First-principles data

With r2SCAN, with faces that PET-OMat relaxed and DFT didn't, we obtain for cubic U3Ir3Sb4 (uranium iridium antimonide) in I-43d (face: (1 0 0)) an E_f of a 5 nm particle (ML-relaxed slabs, no DFT relaxation) of -0.496 eV/atom. Calculations on orthorhombic CsAuUSe3 (cesium gold uranium selenide) in Cmcm with r2SCAN+rVV10, with faces that PET-OMat relaxed and DFT didn't yield an E_f of a 5 nm particle (ML-relaxed slabs, no DFT relaxation) of -1.203 eV/atom.